We ran rev-vdW-DF2 on the reaction N2H4* → NH2NH* + H* on Mo(321) precovered with 1.8 acac per nm² (1.67 nm² cell, acac: acetylacetonate) (remark: this method missed its lab check on clean surfaces' barriers; the layer has a lower arrangement that the search missed; the clean surface's cell may differ in width) and found that its change in transition-state energy from the clean surface, with both energies relative to the gas is 0.03 eV.
We ran RPBE//rev-vdW-DF2 on the reaction Ir(CH2CHCHCH2)(Cp)* → Ir(Cp)* + CH2CHCHCH2* on Ir(111) precovered with 5.6 NH per nm² (1.61 nm² cell) (remark: the layer has a lower arrangement that the search missed; counts from the reactant's rearranged layer; the top may be too high, as its layer is in a higher form than the reactant's; the search may have missed a lower arrangement of the layer; DFT didn't follow the whole path; it binds differently on the clean surface; the clean surface's value is doubtful) and found that its change in transition-state energy from the clean surface, with both energies relative to the gas is 1.62 eV.